Simulation summary

At the r²SCAN+rVV10 level, TcTlO4 (space group P21/c, #14) shows a ΔH_f of -1.47 eV atom⁻¹.

At the r²SCAN+rVV10 level, BaNa2O (space group P4/nmm, #129) shows a V/N of 28.6 Å³/atom.

At the PBEsol level, Th4C3P (space group Pm-3m, #221) shows a density of 10.13 g/cc and an electronic DOS g(E_F) of 0.50 per eV per atom.

At the Boltzmann equation in PET-MAD, on a structure that the potential relaxed and DFT didn't level, rocksaline WMgN2 (temperature: 300) shows a directionally averaged lattice contribution to the thermal conductivity at room temperature (MLFF + BTE) of 66.15 W m⁻¹ K⁻¹, a MLIP-BTE lattice thermal conductivity κ_L in the best-conducting direction at room temperature of 83.70 W m⁻¹ K⁻¹, a smallest principal value of the MLIP-based BTE lattice thermal conductivity tensor at room temperature of 31.06 W m⁻¹ K⁻¹, a ratio of κ_L along the most conductive direction to that along the least conductive at room temperature (Boltzmann transport, ML interatomic potential) of 2.69, a directionally averaged lattice thermal conductivity κ_L of the isotopically pure crystal at room temperature from the phonon BTE with an ML potential of 75.41 W m⁻¹ K⁻¹ and a mean ratio of phonon linewidth to phonon frequency at room temperature from the Boltzmann equation with MLIP force constants of 0.4 %.